Within HSE06, tetragonal zirconium oxysulfide is found to have a theoretical smallest direct gap of 1.66 eV.
Within r2SCAN, GaLaSr$_{2}$S$_{5}$ [Ccce, orthorhombic] is found to have a net magnetization of 0.00 μB/atom.
Ru$_{2}$PdO$_{4}$ [P$\bar{1}$, triclinic] was studied in r2SCAN, where its largest atomic magnetic moment equals 0.22 μ_B, its magnetization equals 0.00 T, its magnitude of the spin polarisation P at the Fermi energy equals 0.00 % and its energy of the lowest non-ferromagnetic order relative to the ferromagnetic state equals -6 meV per magnetic atom.
the (100) PdScAs surface [F$\bar{4}$3m, cubic] was studied in r2SCAN, where its valence band maximum below the vacuum level equals 3.87 eV.
Within r2SCAN, VInF$_{6}$ [R$\bar{3}$, rhombohedral] is found to have a theoretical density of 4.29 g/cm³, an energy relative to competing phases of 5 meV per atom and a cohesive energy of the solid of 4.56 eV/atom.
the (021) MnTc$_{2}$B surface [Cmcm, orthorhombic] was studied in r2SCAN, where its surface formation energy equals 2.50 J/m^2.
Sr2N3H [I41md] was studied in HSE06, where its theoretical band gap equals 1.50 eV.
Within r2SCAN, enargite-type copper selenophosphate is found to have a formation enthalpy of -0.21 eV/atom.
Within r2SCAN, the (101) Zr$_{3}$Fe$_{3}$Mn$_{2}$Y$_{4}$Sr$_{4}$O$_{24}$ surface [P2$_{1}$/c, monoclinic] is found to have a surface formation energy of 1.32 J/m^2.
Within r2SCAN+DMFT at 600 K with a fixed double counting, Nb2Mn4Al3C3 [Cmcm] (double counting: fixed, bands: r2scan, kelvin: 600) is found to have a magnetic-ion character at the poorer band edge in DMFT, set to 0 if gapless or if a wide band determines the gap of 0.00 %.
Within r2SCAN+rVV10, Th4AuAs3 [R-3m] is found to have an elastic shear modulus of 41 GPa and an elastic modulus (E) of 108 GPa.
Zr$_{3}$MnN$_{5}$ [Cm, monoclinic] was studied in r2SCAN, where its formation enthalpy equals -1.49 eV/atom.
The (011) surface plane of CoO(OH) (cobalt oxyhydroxide) [Pmn2$_{1}$, orthorhombic] (without spin polarization) was studied in r2SCAN+rVV10 (remark: may be polar), where its surface formation energy equals 2.16 J/m^2.
Within r2SCAN, Li2SrCr2Se5 [P3] is found to have a formation enthalpy of -1.31 eV/atom.
Within r2SCAN+U+V (U and V by linear response), FeF$_{3}$ (iron(III) fluoride) [P6$_{3}$22, hexagonal] (element: Fe) is found to have a largest atomic magnetic moment from r²SCAN+U+V of 4.10 μ_B.
Cu$_{3}$BaO$_{4}$ [P2/m, monoclinic] was studied in r2SCANh, where its formation enthalpy equals -1.25 eV/atom.
Ga$_{5}$Cu$_{3}$V$_{12}$N$_{4}$ [R3, rhombohedral] was studied in r2SCAN, where its formation enthalpy equals -0.73 eV/atom.
Sn$_{4}$CrTi$_{2}$ [C2/m, monoclinic] was studied in r2SCAN, where its theoretical density equals 6.83 g/cm³, its energy relative to competing phases equals 73 meV per atom, its cohesive energy of the solid equals 3.84 eV/atom and its density of states at the Fermi level equals 0.48 per eV per atom.
Ta$_{4}$HfGa$_{4}$Sr$_{6}$BaO$_{24}$ [R3, rhombohedral] was studied in r2SCAN, where its formation enthalpy equals -3.03 eV/atom.
Within r2SCAN+U+rVV10, Cr$_{2}$AuSbO$_{4}$ [P3, trigonal] is found to have a theoretical density of 7.28 g/cm³, an energy relative to competing phases of 80 meV per atom and a density of states at the Fermi level of 0.06 per eV per atom.
SnF3 [P-1] was studied in r2SCAN+rVV10, where its theoretical smallest direct gap equals 4.31 eV.
β-silicon nitride [P6$_{3}$/m, hexagonal] was studied in r2SCAN, where its theoretical density equals 3.20 g/cm³, its energy relative to competing phases equals -500 meV per atom and its cohesive energy of the solid equals 6.02 eV/atom. As measured, it has a density of 3.1 g/cm³ (β, ceramic, hot-pressed). As measured, Si3N4 (α, P31c) has a cohesive energy of 3993.2 kJ/mol.
Within r2SCAN, RuCaSiSe$_{5}$ [Pca2$_{1}$, orthorhombic] is found to have a net magnetization of 0.00 μB/atom.
Pd$_{3}$Sc$_{7}$H$_{8}$ [P4/mmm, tetragonal] (reaction: release_H2) was studied in the RPA on a reaction (on r2SCAN's orbitals, with some energies from r2SCAN) (remark: with the correction of another form of a product), where its ΔE$_{RPA}$ for H$_{2}$ evolution equals 1.92 eV per molecule.